r²SCAN+D3(BJ) run on LiNbO3-type MgTiO3, +1% biaxial strain in the (10-10) plane finished: ε∞ (isotropic average) = 4.655, direction-averaged n(0) = 2.158 [experiment: unstrained MgTiO3 (geikielite (hexagonal), R-3): refractive index = 2.19 (mean index)]
DFT (r2SCAN) run on BeMg3Te3S in Cm finished: ε∞ (isotropic average) = 5.156, direction-averaged n(0) = 2.271
DFT (PBEsol) run on trigonal Sc2InY3N6 in P-3m1 (remark: doubtful) finished: ε∞ (isotropic average) = 11.16, isotropic average of the lattice thermal conductivity tensor at 300 K = 9.387 W/m-K, in-plane (⊥ c) lattice thermal conductivity at 300 K = 10.47 W/m-K, c-axis lattice thermal conductivity at 300 K = 7.217 W/m-K, orientation-averaged phonon thermal conductivity at 300 K for isotopically pure material = 9.390 W/m-K, direction-averaged n(0) = 3.341
DFT (PBEsol) run on tetragonal HfSi3C4 in P-4m2, on the lattice of TiSi3C4 (remark: doubtful) finished: ε∞ (isotropic average) = 9.753, direction-averaged n(0) = 3.123
DFT (r2SCAN) run on BeZnCdTe3 in Cc finished: ε∞ (isotropic average) = 7.516, direction-averaged n(0) = 2.742
DFT (PBEsol) run on orthorhombic Zn3HgS3Se in Amm2 (remark: doubtful) finished: ε∞ (isotropic average) = 7.434, direction-averaged n(0) = 2.727
DFT (PBEsol) run on monoclinic Sc8Se7S5 in C2 (remark: doubtful) finished: ε∞ (isotropic average) = 9.852, direction-averaged n(0) = 3.139
DFT (PBEsol) run on orthorhombic IrPTe in Pmn21 (remark: doubtful) finished: ε∞ (isotropic average) = 18.54, isotropic average of the lattice thermal conductivity tensor at 300 K = 43.60 W/m-K, orientation-averaged phonon thermal conductivity at 300 K for isotopically pure material = 46.66 W/m-K, direction-averaged n(0) = 4.306
DFT (PBEsol) run on Be3MgCd2Se6 in C2 finished: ε∞ (isotropic average) = 6.469, direction-averaged n(0) = 2.543
r²SCAN+D3(BJ) run on monoclinic MgZn3Se2STe in Pm finished: ε∞ (isotropic average) = 5.958, direction-averaged n(0) = 2.441
DFT (PBEsol) run on hexagonal CsRbBr2 in P-6m2, 1 + 1 superlattice finished: ε∞ (isotropic average) = 2.648, direction-averaged n(0) = 1.627, refractive index difference ne − no = 0.040
SOGGA11 run on orthorhombic BaSr5Si2O10 in Fmm2 finished: ε∞ (isotropic average) = 3.544, direction-averaged n(0) = 1.883
DFT (r2SCAN) run on triclinic ZnScGaSe2STe in P1 finished: ε∞ (isotropic average) = 6.357, direction-averaged n(0) = 2.521
DFT (PBEsol) run on Cu2ScInS3Te in P1 (remark: doubtful) finished: ε∞ (isotropic average) = 10.83, direction-averaged n(0) = 3.291
DFT (r2SCAN) run on FrAgO2 in Cmcm finished: ε∞ (isotropic average) = 3.876, direction-averaged n(0) = 1.969
DFT (PBEsol) run on orthorhombic KTlAgTaSe4 in I222 finished: ε∞ (isotropic average) = 7.973, direction-averaged n(0) = 2.824
DFT (r2SCAN) run on triclinic Cu4Zn2Si2Se5S3 in P1, +6.75% shear strain between [001] and [100] (remark: doubtful) finished: ε∞ (isotropic average) = 7.492, direction-averaged n(0) = 2.737
DFT (r2SCAN) run on rhombohedral LuAl3O6 in R3 finished: ε∞ (isotropic average) = 3.447, direction-averaged n(0) = 1.857, refractive index difference ne − no = -0.033
DFT (LDA) run on H4PbNCl3 in R3, at 12 GPa finished: ε∞ (isotropic average) = 4.456, direction-averaged n(0) = 2.111, refractive index difference ne − no = -0.092
DFT (PBEsol) run on rhombohedral CdS in R3m (remark: doubtful) finished: ε∞ (isotropic average) = 6.376, direction-averaged n(0) = 2.525 [experiment: CdS (wurtzite, P63mc): electronic permittivity = 5.2 (averaged), refractive index = 2.529]
r²SCAN+D3(BJ)-ATM run on monoclinic Sr3Ca5N4F4 in Cm finished: ε∞ (isotropic average) = 4.106, direction-averaged n(0) = 2.026
DFT (r2SCAN) run on K3VO8 in I-42m finished: ε∞ (isotropic average) = 2.802, direction-averaged n(0) = 1.674
N12 run on trigonal MgZn5Te6 in P3m1 (remark: doubtful) finished: ε∞ (isotropic average) = 7.887, direction-averaged n(0) = 2.808
DFT (r2SCAN) run on tetragonal ZrTiO4 in I41md finished: ε∞ (isotropic average) = 5.722, direction-averaged n(0) = 2.392, refractive index difference ne − no = 0.160 [experiment: ZrTiO4 (Pbcn): refractive index = 2.2 (film, at 500 nm)]